DFT results

ordered Si₀.₅Ge₀.₅SSe (space group P1) | DFT-LDA | energy of mixing from GeSSe and SiSSe in the Pc structure -4.099 meV/atom